Calculated properties

hybrid DFT (HSE06) predicts that V_O near the interface of SiO2 on Si0.75Ge0.25(110), Si0.75Ge0.25 lattice-matched in plane to Si (2-coordinated site (all Si) in amorphous SiO2, 0.3 Å away from interface 1) (remark: one site in one model; shallow levels aren't counted) has a thermodynamically stable charge state for all Fermi levels in the Si0.75Ge0.25 gap of 0.00 e.